First-principles data

| Formula | Case | Functional | Remark | Result |
|---|---|---|---|---|
| cyclo[C(C)CCHCHCH]* → CHCHCHC(C)C* on the Ni/Si-terminated (111) surface of NiSi | - | harmonic transition-state theory on RPBE//rev-vdW-DF2 | - | log10 of the backward rate constant in s⁻¹ (300 °C) 7.4 |
| dissociation of adsorbed RuOF into adsorbed RuO and F on Zn-precovered Ru(0001) (13.8 Zn atoms per nm²) | cell cross-section 1.02 nm^2 | harmonic transition-state theory on rev-vdW-DF2 | this method missed its lab check on clean surfaces' barriers; the surface itself rearranges | log10 of the backward rate constant in s⁻¹ (300 °C, per site at unit coverages) 6.7 |
| reaction cyclo[C(CCH)CCHCHCHCH]* → cyclo[C(C)CCHCHCHCH]* + CH* on Mo(110) precovered with 10.7 O per nm² | cell cross-section 1.12 nm^2 | harmonic transition-state theory on RPBE//rev-vdW-DF2 | the layer has a lower arrangement that the search missed; the barrier may be too high, as the path starts above the reactants' lowest state; the layer rearranges into a higher form than its reference, and a lower one may exist | log10 of the backward rate constant in s⁻¹ (300 °C, per site at unit coverages) -1.2 |
| transfer of SiCl3 from adsorbed cyclo[C(CH2CH3)(SiCl3)CHCHCHCH] to the Si-terminated (111) face of NiSi2 to leave an adsorbed EtCp ligand | - | harmonic transition-state theory on RPBE//rev-vdW-DF2 | - | log10 of the backward rate constant in s⁻¹ (300 °C, per site at unit coverages) -4.7; log10 of the reaction probability per collision from the gas (300 °C) -18.4 |
| dissociation step *Co(CH2CHCH2)(CO)3 → *Co(CO)3 + *CH2CHCH2 on the (100) facet of CoSi terminated by both Co and Si | - | harmonic transition-state theory on r2SCAN+rVV10//rev-vdW-DF2 | the same calculation in rev-vdW-DF2 missed its lab check on barriers; the slab's lower magnetic state isn't used | log10 of the backward rate constant in s⁻¹ (300 °C, per site at unit coverages) -13.6; log10 of the reaction probability per collision from the gas (300 °C) 0.0 |
| reaction of adsorbed NH3 with adsorbed Br to give adsorbed NH2 and adsorbed HBr on Al-terminated γ-TiAl(110) | - | harmonic transition-state theory on r2SCAN+rVV10//rev-vdW-DF2 | the same calculation in rev-vdW-DF2 missed its lab check on barriers; the slab's lower magnetic state isn't used | log10 of the backward rate constant in s⁻¹ (300 °C, per site at unit coverages) 8.2 |
| the reaction cyclo[C(CH3)(SiCl2)CHCHCHCH]* → cyclo[C(CH3)(SiCl)CHCHCHCH]* + Cl* on Si-terminated PtSi(011) (axes b < a < c) | - | harmonic transition-state theory on rev-vdW-DF2 | this method missed its lab check on barriers; the surface itself rearranges | log10 of the backward rate constant in s⁻¹ (300 °C, per site at unit coverages) 7.7 |
| transfer of one CH3CH(CH2)CH3 ligand from adsorbed Al(CH3CH(CH2)CH3)2I to the Al/Sc-terminated Al3Sc(111) surface to leave adsorbed Al(CH3CH(CH2)CH3)I | - | harmonic transition-state theory on rev-vdW-DF2 | this method missed its lab check on barriers | log10 of the backward rate constant in s⁻¹ (300 °C, per site at unit coverages) 5.8; log10 of the reaction probability per collision from the gas (300 °C) 0.0 |
| bond scission in CHCC* giving CH* and C2* on the Si-terminated (111) facet of CoSi2 bearing 16.1 Si adatoms per nm² | cell cross-section 1.12 nm^2 | harmonic transition-state theory on r2SCAN+rVV10//rev-vdW-DF2 | the same calculation in rev-vdW-DF2 missed its lab check on clean surfaces' barriers; the barrier may be too high, as the path starts above the reactants' lowest state; the surface itself rearranges; the products may have a lower form, or attract | log10 of the backward rate constant in s⁻¹ (300 °C, per site at unit coverages) 5.1 |
| dissociation step *Al(CH2CHCH2)(C2H5)2 → *Al(C2H5)2 + *CH2CHCH2 on the (110) facet of CoAl terminated by both Al and Co | - | harmonic transition-state theory on r2SCAN+rVV10//rev-vdW-DF2 | the same calculation in rev-vdW-DF2 missed its lab check on barriers; the saddle has no imaginary mode on a rigid slab; the slab's lower magnetic state isn't used | log10 of the backward rate constant in s⁻¹ (300 °C, per site at unit coverages) 9.5; log10 of the reaction probability per collision from the gas (300 °C) 0.0 |
| reaction between adsorbed Al(N(CH3)2)2 and adsorbed CuI that yields adsorbed Al(N(CH3)2)2I and an adsorbed Cu atom on the Al-terminated (001) surface of θ-CuAl2 | - | harmonic transition-state theory on rev-vdW-DF2 | this method missed its lab check on barriers; the surface itself rearranges | log10 of the backward rate constant in s⁻¹ (300 °C, per site at unit coverages) 7.6 |
| chlorine transfer from adsorbed SiCl2I2 to the Si-terminated (10-11) surface of hexagonal MoSi2 to form adsorbed SiClI2 | - | harmonic transition-state theory on optB88-vdW//rev-vdW-DF2 | the same calculation in rev-vdW-DF2 missed its lab check on barriers; the surface itself rearranges; an earlier saddle may be higher | log10 of the backward rate constant in s⁻¹ (300 °C, per site at unit coverages) -0.3 |